bare W(110), reaction MoCp2H2 → MoH(C5H5)2* + H* (MoCp2H2 = bis(cyclopentadienyl)dihydridomolybdenum) at a full inhibitor layer of aniline (bound by aniline → C6H6N* + ½ H2; 2.0 per nm²), less one molecule per cell,, 1.48 nm² cell by r2SCAN+rVV10 (remark: an unconfirmed saddle) => QTAIM charge of the reacting W atom at the transition state 0.14 e, QTAIM charge of the reacting Mo atom at the transition state 0.84 e, QTAIM charge of the reacting H atom at the transition state -0.43 e